Simulation summary

rVV10 gives Pt₂Ta₂HfS₁₀ (C2/m) (+0.75% (100) biaxial strain) a density of states within about 0.4 eV of the Fermi level of 0.334 states/eV per atom, an energy relative to the unstrained cell of 0.936 meV/atom and a mean in-plane stress, positive in tension of 0.903 GPa.
r2SCAN+SOC predicts that RhB (rhodium monoboride) (I4/mmm) has a density of states within about 0.4 eV of the Fermi level of 0.393 states/eV per atom.
DFT (PBEsol) predicts that Ni2Cu (P-3m1) has a density of states within about 0.4 eV of the Fermi level of 1.292 states/eV per atom, a spin polarisation near the Fermi level of -44.54 % and a largest spin moment on one atom of 0.442 μB.
hybrid DFT (HSE06) gives NbW₂VSi₈ (P4/mmm) a density of states within about 0.4 eV of the Fermi level of 0.216 states/eV per atom.
DFT (PBEsol) predicts that Hf2NbRh6Zn3 (Immm) (-0.75% uniaxial strain along [010]) has a density of states within about 0.4 eV of the Fermi level of 0.450 states/eV per atom, an energy relative to the unstrained cell of 0.183 meV/atom and a uniaxial stress, positive in tension of -0.666 GPa.
hybrid DFT (HSE06) gives AlAgZr (Amm2) a density of states within about 0.4 eV of the Fermi level of 0.503 states/eV per atom.
hybrid DFT (HSE06) gives Ni₆TaSi₄ (P6̄m2) a density of states within about 0.4 eV of the Fermi level of 0.296 states/eV per atom.
DFT (r2SCAN) gives Al₄Fe₃MnY₂C₂ (Fmmm) a density of states within about 0.4 eV of the Fermi level of 0.553 states/eV per atom.
DFT (r2SCAN) gives Pd2PtSn (P4/mmm) a density of states within about 0.4 eV of the Fermi level of 0.327 states/eV per atom, a highest zone-centre vibration of the computed cell of 204.3 cm⁻¹ and an energy of mixing from Pt3Sn and Pd3Sn in the Pm-3m structure of -16.31 meV/atom.
DFT (r2SCAN) gives Al₂Co (Fm3̄m) a density of states within about 0.4 eV of the Fermi level of 0.580 states/eV per atom.
DFT (PBEsol) gives Co₁₀VNb (C2/m) (remark: doubtful) a density of states within about 0.4 eV of the Fermi level of 1.208 states/eV per atom, a spin polarisation near the Fermi level of -31.63 %, a highest zone-centre vibration of the computed cell of 290.4 cm⁻¹, a largest spin moment on one atom of 1.268 μB and an energy of mixing from VCo5 and NbCo5 in the Cmmm structure of 9.167 meV/atom.
DFT (LDA) gives RuPb2 (I4/mcm) (on the lattice of RuSn2) a density of states within about 0.4 eV of the Fermi level of 0.723 states/eV per atom and a highest zone-centre vibration of the computed cell of 238.6 cm⁻¹.